When gaseous Ge(vinyl)2 (name: divinylgermanium) is calculated with PBE0-D3(BJ)//ωB97X-D3(BJ) (remark: not checked against measurements), the vertical ionisation energy (VIE) is 8.20 eV, the adiabatic ionization energy is 7.71 eV, the vertical electron affinity is 0.90 eV, the adiabatic electron affinity EA_ad is 1.06 eV and the vertical electron detachment energy of the anion is 1.06 eV.
When gaseous AsBr2 (name: arsenic dibromide) is calculated with ωB97M-V//ωB97X-D3(BJ) (remark: not checked against measurements), the vertical ionisation energy (VIE) is 8.54 eV, the adiabatic ionization energy is 8.41 eV and the vertical electron affinity is 1.71 eV.
We ran B2GP-PLYP-D3(BJ)//ωB97X-D3(BJ) on gaseous MoOCl(OiPr) (name: chloro(isopropoxo)oxomolybdenum) (remark: not checked against measurements) and found that its vertical ionisation energy (VIE) is 8.13 eV, its adiabatic ionization energy is 7.72 eV, its vertical electron affinity is 1.28 eV, its adiabatic electron affinity EA_ad is 1.46 eV and its vertical electron detachment energy of the anion is 1.58 eV.
We ran r2SCAN-D4//ωB97X-D3(BJ) on gaseous SiH3(SiMe3) (name: (trimethylsilyl)silane) (remark: this method's mean absolute error is over its lab check's limit) and found that its vertical ionisation energy (VIE) is 9.24 eV.
When gaseous Ga(acac) (name: (acetylacetonato)gallium) is calculated with ωB97M-V//ωB97X-D3(BJ) (remark: not checked against measurements), the vertical ionisation energy (VIE) is 8.65 eV, the adiabatic ionization energy is 7.99 eV, the adiabatic electron affinity EA_ad is 0.18 eV and the vertical electron detachment energy of the anion is 0.54 eV.
We ran ωB97M-V//ωB97X-D3(BJ) on gaseous MgBr(OH) (name: bromo(hydroxo)magnesium) (remark: not checked against measurements) and found that its vertical ionisation energy (VIE) is 10.65 eV, its adiabatic ionization energy is 10.36 eV, its vertical electron affinity is 0.17 eV, its adiabatic electron affinity EA_ad is 0.62 eV and its vertical electron detachment energy of the anion is 1.46 eV.
We ran CCSD(T)//ωB97X-D3(BJ) on gaseous AsH2(NEt2) (name: (diethylamino)arsine) (remark: not checked against measurements) and found that its vertical ionisation energy (VIE) is 8.31 eV.
We ran PBE0-D3(BJ)//ωB97X-D3(BJ) on gaseous GeI3 (name: triiodogermyl radical) (remark: not checked against measurements) and found that its vertical ionisation energy (VIE) is 8.23 eV, its adiabatic ionization energy is 7.63 eV and its adiabatic electron affinity EA_ad is 3.67 eV.
When gaseous TiClBr3 (name: tribromochlorotitanium) is calculated with CCSD(T)//ωB97X-D3(BJ), the vertical ionisation energy (VIE) is 10.69 eV.
When gaseous Sn(SiH3)3 (name: tris(silyl)tin) is calculated with r2SCAN-D4//ωB97X-D3(BJ) (remark: not checked against measurements), the vertical ionisation energy (VIE) is 7.52 eV, the adiabatic ionization energy is 6.90 eV, the vertical electron affinity is 1.70 eV, the adiabatic electron affinity EA_ad is 2.56 eV and the vertical electron detachment energy of the anion is 3.26 eV.
When gaseous SbH(NHMe)2 (name: hydridobis(methylamido)antimony) is calculated with PBE0-D3(BJ)//ωB97X-D3(BJ) (remark: not checked against measurements), the vertical ionisation energy (VIE) is 7.93 eV and the adiabatic ionization energy is 7.55 eV.
We ran ωB97M-V//ωB97X-D3(BJ) on gaseous Ti(SiH3)4 (name: tetrakis(silyl)titanium) (remark: not checked against measurements) and found that its vertical ionisation energy (VIE) is 8.80 eV, its vertical electron affinity is 2.78 eV, its adiabatic electron affinity EA_ad is 3.17 eV and its vertical electron detachment energy of the anion is 3.44 eV.